First-principles data

With LAK, we obtain for the (100) monoclinic Cd1 H1 K2 Sb1 surface (P2₁/m, no. 11) (thickness t = 14.1 Å) an EA of 1.0 eV.

With HSE06, we obtain for the (101) tetragonal Ba1 O6 Sc2 Sr2 surface (I4/mmm, no. 139) (thickness t = 8.0 Å) an EA of 1.2 eV.

Calculations on As substituting for P in a sheet of NaAlP2Se6 (25% As) with HISS yield an EA of 3.7 eV.

With r2SCAN+rVV10, we obtain for a free-standing 2D crystal of orthorhombic Ge1 S1 Se1 (Pmm2, no. 25) (3 monolayers) (remark: doubtful) an EA of 4.1 eV.

With HSE06, we obtain for the (100) tetragonal Cs1 Cu1 F3 surface (P4/mbm, no. 127) (thickness t = 6.4 Å) (remark: doubtful: this k-mesh is coarse for a metal) an EA of 4.0 eV.

Calculations on the (11-20) hexagonal F1 La1 S1 surface (P-6m2, no. 187) (thickness t = 16.4 Å) with r2SCAN+rVV10 yield an EA of 3.2 eV.

With BLYP, we obtain for the (001) monoclinic ordered Hf₀.₅Ti₀.₅S₂ surface (P2₁, no. 4) (thickness t = 12.2 Å) an EA of 4.3 eV.

Calculations on a (0001) thin film of Ba2 F6 Ni1 (film thickness ~9 Å, plane indexed on the ordered lattice) with r2SCAN yield an EA of 0.9 eV.

With r2SCAN+D3(BJ)-ATM, we obtain for the (100) tetragonal Ba1 Ge1 Li2 O4 surface (I-42m, no. 121) (thickness t = 10.8 Å) an EA of 2.4 eV.

Calculations on the (100) surface of CuIn2AsTe2 (I-4m2) (4.4 Å film) with GAM yield an EA of 3.8 eV.

With rMS-RPBEl, we obtain for the (010) surface of BiVO4 (Pbcn) (5.9 Å film) an EA of 4.3 eV.

Calculations on the (001) tetragonal Ag1 S2 Y1 surface (P-42₁m, no. 113) (thickness t = 12.2 Å) with r2SCAN+SOC yield an EA of 3.4 eV.

With HISS, we obtain for the (11-20) trigonal C4 Si1 Ta2 Ti1 surface (P3m1, no. 156) (thickness t = 4.9 Å) an EA of 3.9 eV.

With MGGAC, we obtain for the (110) surface of Cs2KIrH6 (Fm-3m) (9.3 Å film) an EA of 0.9 eV.

Calculations on the (110) zircon-type ScVO₄ surface (I4₁/amd, no. 141) (thickness t = 4.8 Å) with HSE06 yield an EA of 4.5 eV.

With LDA, we obtain for the (010) monoclinic Al3 As2 In1 P2 surface (Cm, no. 8) (thickness t = 10.0 Å) an EA of 4.5 eV.

Calculations on the (110) tetragonal Ag1 Br4 Cs5 surface (I4/mmm, no. 139) (thickness t = 10.8 Å) with r2SCAN yield an EA of 1.5 eV.

With r2SCAN, we obtain for a neutral Si-on-Se antisite in a sheet of Si2Se (24-atom cell) an EA of 4.6 eV.

Calculations on the (001) surface of Bi2O2S (Pnnm) (5.7 Å film) with HSE06 yield an EA of 4.5 eV.

With r2SCAN, we obtain for the (100) monoclinic Al1 As1 Ge1 Sr2 surface (P2₁/m, no. 11) (thickness t = 14.6 Å) an EA of 2.9 eV.

Calculations on the (111) surface of Cs2ThI6 (Fm-3m) (20.6 Å film) with HSE06 yield an EA of 2.5 eV.

Calculations on the (001) orthorhombic S1 Sn1 surface (P2₁2₁2₁, no. 19) (thickness t = 8.3 Å) with PBEsol yield an EA of 3.8 eV. As measured, S1 Sn1 (Pnma) has an electron affinity of 3.65 eV (single crystal, 300 K, XPS and IPES).

Calculations on the (010) monoclinic Ag1 Ba1 Bi1 Te3 surface (P2₁/m, no. 11) (thickness t = 6.8 Å) with PBEsol yield an EA of 3.6 eV.

With HSE06, we obtain for the (110) surface of GaAlSb2 (I-42d) (8.7 Å film) an EA of 3.9 eV.

With LDA, we obtain for a free-standing 2D crystal of rhombohedral In2 S2 Se1 (R-3m, no. 166) (2 monolayers) (remark: doubtful: the cells may differ in a second way, such as a distortion that only some of them made, so their differences needn't come from the stated change) an EA of 5.5 eV.

With LDA, we obtain for the (001) monoclinic ordered Ga₀.₅Al₀.₅P surface (P2₁/m, no. 11) (thickness t = 6.4 Å) an EA of 3.6 eV.

With HSE06, we obtain for the (100) monoclinic Gd1 K1 O3 Pd1 surface (C2/m, no. 12) (thickness t = 12.5 Å) an EA of 1.8 eV.

With HSE06@PBE, we obtain for the (001) orthorhombic Hf2 Mg1 O5 surface (Cmcm, no. 63) (thickness t = 10.4 Å) an EA of 1.5 eV.

Calculations on the (110) orthorhombic C2 Ge2 Si3 Sn1 surface (Fmm2, no. 42) (thickness t = 4.9 Å) with LDA yield an EA of 4.2 eV.

With rVV10, we obtain for a free-standing 2D crystal of rhombohedral Bi2 Ge1 S2 Te2 (R3m, no. 160) (thickness 1 layer) (remark: doubtful) an EA of 4.3 eV.

Calculations on Se substituting for O in a sheet of LaOAt (1 in 8) with HSE12 yield an EA of 2.3 eV.

With PBEsol+D3, we obtain for the (11-20) rhombohedral Br6 Hg2 Na1 Rb1 surface (R-3, no. 148) (thickness t = 10.7 Å) (remark: doubtful: the cells may differ in a second way, such as a distortion that only some of them made, so their differences needn't come from the stated change) an EA of 4.0 eV.